crystal & space group & case & theory & result & experiment \\
\hline
Hf2IrN2 (110) surface & #139 & - & DFT (r2SCAN) & work function Φ 3.46 eV & - \\
PtSbAs & #62 & - & DFT (LDA) & bulk modulus K 94 GPa & - \\
Nd3Ni7B2 & P63/mmc & - & DFT (r2SCAN) & G 60 GPa; tensile modulus 158 GPa & - \\
SrCa3Mn8O16 & #6 & - & HSEsol & ΔEf -2.35 eV per atom & - \\
Ba2La3AsSe2S2 & #139 & - & DFT (r2SCAN) & mass per unit volume 5.42 g/cm^3; energy of cohesion 5.22 eV per atom; electronic DOS g(EF) 0.342 per eV per atom & - \\
TiInB & Cm & - & DFT (r2SCAN) & mass per unit volume 6.42 g/cm^3; energy of cohesion 5.06 eV per atom; electronic DOS g(EF) 0.278 per eV per atom & - \\
GaGe2Sb & #122 & - & r2SCAN+rVV10 & bulk modulus K 60 GPa & - \\
LaAlN2 & #122 & - & a learned potential, on a structure that the potential relaxed and DFT didn't & MLIP-relaxed volume (no DFT relaxation) 13.95 A^3/atom; formation energy from a machine-learning potential on its own relaxed structure without DFT relaxation -1.350 eV per atom; ΔE_MLIP vs. competing phases (MLIP-relaxed, not DFT-relaxed) 191 meV/atom & - \\
HfSn2O6 & #51 & - & hybrid DFT (HSE06) & ΔEf -2.32 eV per atom & - \\
Na2W4O13 & P-1 & (100) surface & DFT (r2SCAN) & specific surface energy 0.22 J/m2 & - \\
rock-salt lanthanum monophosphide & - & - & hybrid DFT (HSE06) & calculated minimum direct energy gap 0.50 eV; calculated Eg (with SOC) 0.07 eV; mass per unit volume 5.09 g/cm^3; formation energy with respect to competing phases -221 meV/atom & density = 5.18 g/cm³ (cubic) \\
SbB3O6 & #9 & - & DFT (r2SCAN) & mass per unit volume 2.65 g/cm^3; formation energy with respect to competing phases 60 meV/atom; energy of cohesion 6.04 eV per atom & - \\